Computed values

| crystal | system | method | remark | log10 of the vapor pressure in Pa (25 °C) | log10 of the vapor pressure in Pa (100 °C) | log10 of the vapor pressure in Pa (150 °C) | log10 of the vapor pressure in Pa (200 °C) | sublimation temperature at a vapor pressure of 1 Torr [K] |
|---|---|---|---|---|---|---|---|---|
| solid Al2(C8H15N2)2(Et)4 (C8H15N2 has SMILES CCC(C)N=C1CCC[N-]1) | molecular crystal, space group P21/c, 2 formula units per primitive cell | rev-vdW-DF2 | this method missed its lab check on differences between like compounds; melting and decomposition are ignored; this method overstates metal-organics' vapor pressures, on average over tenfold; this functional's sublimation energies depend on the pseudopotentials | -4.9 | -0.1 | 2.1 | 3.8 | 424 |